{"formula": "B19 MoIr", "sg": "No. 51", "case": "(001) face, 9.6-Å-thick slab", "xc": "DFT (r2SCAN)", "E_vac − E_F [eV]": 5.1}
{"formula": "Ni₂GaAs", "sg": "No. 31", "case": "(100) face, 6.9-Å-thick slab", "xc": "DFT-PBEsol", "E_vac − E_F [eV]": 4.7}
{"formula": "Sr₂HfRuO₆", "sg": "No. 87", "case": "(100) face, 11.2-Å-thick slab", "xc": "DFT (r2SCAN)", "E_vac − E_F [eV]": 4.3}
{"formula": "CoCuSi₂", "sg": "No. 26", "case": "(010) face, 16.9-Å-thick slab", "xc": "DFT-PBEsol", "E_vac − E_F [eV]": 4.1}